Computed values

DFT (r2SCAN) gives TaCo2B4 (No. 115) a mass density of 9.71 g/cm³, a cohesive energy of the solid of 6.48 eV per atom and a DOS at the Fermi level of 0.28 per eV per atom.
r2SCAN+rVV10 predicts that Cs2MgSiTe4 (No. 121) has a mass density of 4.62 g/cm³, a signed distance to the hull of all other phases (positive above) of 3 meV atom⁻¹ and a cohesive energy of the solid of 3.18 eV per atom.
DFT-PBE predicts that Ta2Ir6B (No. 225) has a mass density of 19.58 g/cm³, a signed distance to the hull of all other phases (positive above) of 88 meV atom⁻¹, a cohesive energy of the solid of 7.93 eV per atom and a DOS at the Fermi level of 0.48 per eV per atom.
DFT (r2SCAN) predicts that Y2Pt2In (No. 127) has a mass density of 10.31 g/cm³, a signed distance to the hull of all other phases (positive above) of 31 meV atom⁻¹, a cohesive energy of the solid of 5.59 eV per atom and a DOS at the Fermi level of 0.59 per eV per atom.
r2SCAN+rVV10 predicts that CdZnBe2Te4 (I-42m) has a mass density of 5.51 g/cm³ and a cohesive energy of the solid of 3.05 eV per atom.
r2SCAN+U gives Ca4VO5 (No. 166) a mass density of 3.76 g/cm³ and a signed distance to the hull of all other phases (positive above) of 18 meV atom⁻¹.
r2SCAN+U predicts that Sr2CrOsO6 (No. 148) has a mass density of 7.16 g/cm³ and a signed distance to the hull of all other phases (positive above) of -90 meV atom⁻¹.
r2SCAN+rVV10 gives AgSbSe2 (No. 227) a mass density of 6.86 g/cm³, a signed distance to the hull of all other phases (positive above) of 12 meV atom⁻¹ and a cohesive energy of the solid of 3.06 eV per atom. Measurements on AgSbSe2 (halite, Fm-3m) find a density of 6.6 g/cm³.